First-principles data

## BiCl₃ (space group Pmmn)
rev-vdW-DF2 results
strong optical absorption onset E_onset at 10 μm⁻¹: 3.512 eV
reflectance R at λ = 589 nm: 18.61 %
real refractive index (589 nm): 2.517
589 nm extinction coefficient: 0.000
real refractive index (193 nm): 1.017
193 nm extinction coefficient: 1.510

## Lu₂Ba₂O₅ (space group C2/m)
RS-DDH results
strong optical absorption onset E_onset at 10 μm⁻¹: 6.208 eV
reflectance R at λ = 589 nm: 9.439 %
real refractive index (589 nm): 1.887
589 nm extinction coefficient: 0.000
real refractive index (193 nm): 2.425
193 nm extinction coefficient: 0.230